Formula	Space group	Functional	Result
BaPdAuGa2	#129	r2SCAN	worst-axis resistivity scaling figure of merit ρ_0 × λ 27.8 ×10⁻¹⁶ Ω m²
Ca6SnO8	#225	r2SCAN	electron DOS mass m_de 0.42 m0; electron effective density of states (Nc) at 300 K 6.8e+18 per cm³; splitting between the lowest and second-lowest conduction bands 1.17 eV; hole effective mass m_p* 2.8 m0; density of states effective mass of holes 5.9 m0; effective valence band density of states (300 K) 3.6e+20 per cm³
ScZrFe2Si2C	#8	r2SCAN	plasma frequency ω_p 1.81 eV; square root of the mean-square Fermi velocity 2.09 ×10⁵ m/s; bulk resistivity × electron mean free path 33.5 ×10⁻¹⁶ Ω m²; min. plasma freq. 1.43 eV; maximum Drude plasma frequency 2.14 eV; ρλ product along the best axis 24.6 ×10⁻¹⁶ Ω m²
Sb5O6(PO4)	P212121	r2SCAN	formation energy per atom -1.63 eV per atom